Formula & Functional & Remark & Reaction energy (each species adsorbed separately) [eV] \\
\hline
*CH₄ → *CH₃ + *H over Rh(100) & rev-vdW-DF2 & not checked against measurements & -0.12 \\
*CCCH₂O + *O → *CCCHO + *OH on Ir(100) & r2SCAN+rVV10//rev-vdW-DF2 & not checked against measurements & -0.49 \\